Simulation summary

LaNi3Zn2 (P6/mmm) was studied in r²SCAN, where its net magnetization equals 0.00 Bohr magnetons per atom.

NiV3S6 (C2/m) was studied in r²SCAN, where its net magnetization equals 0.00 Bohr magnetons per atom.

NaHgCl3 (I4mm) was studied in r2SCAN+rVV10, where its net magnetization equals 0.00 Bohr magnetons per atom.

SrMg2As2 (P-3m1) was studied in GGA-PBE, where its net magnetization equals 0.00 Bohr magnetons per atom.

Within r2SCAN+rVV10, FeTcI6 (Pm) is found to have a net magnetization of 0.00 Bohr magnetons per atom.

Within vdW-DF-cx, As2S3 (P31m) is found to have a net magnetization of 0.00 Bohr magnetons per atom.

Within r2SCAN+rVV10, CuFeCl4 (Cmcm) is found to have a net magnetization of 0.00 Bohr magnetons per atom.

Cs2CaMgF6 (Fm-3m) was studied in r²SCAN, where its net magnetization equals 0.00 Bohr magnetons per atom.

CaCo2MnO6 (P63/m) was studied in r²SCAN, where its net magnetization equals 0.30 Bohr magnetons per atom.

Na5Ni3O8 (C2/m) was studied in r²SCAN (remark: the magnetic order is undecided), where its net magnetization equals 0.06 Bohr magnetons per atom.

Within r2SCAN+U, Na23Tb3Mn10O36 (C2) (remark: 4f moments left out; the magnetic order is undecided) is found to have a net magnetization of 0.25 Bohr magnetons per atom.

RaBaPo2 (P-3m1) was studied in r²SCAN, where its net magnetization equals 0.00 Bohr magnetons per atom.

YAlF6 (Fm-3m) was studied in GGA-PBE, where its net magnetization equals 0.00 Bohr magnetons per atom.

Sr2Sn (Pnma) was studied in r²SCAN, where its net magnetization equals 0.00 Bohr magnetons per atom.

KAl(SO4)2 (P-3) was studied in HSE, where its net magnetization equals 0.00 Bohr magnetons per atom.

CsCoO2 (I-42d) was studied in r2SCAN+U+rVV10, where its net magnetization equals 0.00 Bohr magnetons per atom.